{"compound": "the gas-phase reaction SiH2Br2 + NH3 → SiH2Br(NH2) + HBr", "method": "ωB97M-V//PBE0-D3(BJ)", "reaction enthalpy at 298 K [kJ/mol]": 22.1, "Gibbs energy of reaction at 298 K and 1 bar [kJ/mol]": 21, "Gibbs energy of reaction at 500 K and 1 bar [kJ/mol]": 20, "Gibbs energy of reaction at 700 K and 1 bar [kJ/mol]": 19}
{"compound": "gas-phase reaction Al(C2H5)2Cp → Al(C2H5)2 + Cp", "method": "rev-vdW-DF2//PBE0-D3(BJ)", "remark": "not checked against measurements", "reaction enthalpy at 298 K [kJ/mol]": 314.8}
{"compound": "gas-phase reaction Al(iPr-amd)(C2H5)2 → Al(CH3CH(CH3)NC(CH2)NCH(CH3)CH3)(C2H5) + C2H6", "system": "iPr-amd: N,N'-diisopropylacetamidinate", "method": "PBE0-D3(BJ)", "remark": "not checked against measurements", "reaction enthalpy at 298 K [kJ/mol]": 141.1, "reaction entropy at 298 K and 1 bar [J/(mol K)]": 145}
{"compound": "the gas-phase reaction MgEt2 → MgHEt + C2H4", "method": "r2SCAN-D4//PBE0-D3(BJ)", "remark": "not checked against measurements", "reaction enthalpy at 298 K [kJ/mol]": 99.9}
{"compound": "gas-phase reaction MoOF4 + Si(NH2)(OSiH3)3 → Mo(OSi(OSiH3)3)(NH2)F4", "system": "second reactant: a molecular model of an amino group on oxide; surface modeled: silicon oxynitride", "method": "PBE0-D3(BJ)//ωB97X-D3(BJ)", "remark": "not checked against measurements", "reaction enthalpy at 298 K [kJ/mol]": -18.9}
{"compound": "gas-phase reaction MoF6 + Si(CH3)(OSiH3)3 → Mo(CH3)F5 + SiF(OSiH3)3", "system": "second reactant: a molecular model of a methyl; surface modeled: a low-k organosilicate", "method": "CCSD(T)//ωB97X-D3(BJ)", "remark": "not checked against measurements", "reaction enthalpy at 298 K [kJ/mol]": -39.8}
{"compound": "gas-phase reaction MoOCl4 → MoCl4 + O", "method": "ωB97M-V//PBE0-D3(BJ)", "remark": "not checked against measurements; unsure, as CCSD(T) disagrees", "reaction enthalpy at 298 K [kJ/mol]": 424.9}
{"compound": "the gas-phase reaction Al(dmap)Cl2 → Al(CH3)Cl2 + CH3N(CH3)CH2CHO", "system": "dmap: 1-dimethylamino-2-propoxide", "method": "CCSD(T)//PBE0-D3(BJ)", "remark": "not checked against measurements", "reaction enthalpy at 298 K [kJ/mol]": 306.8}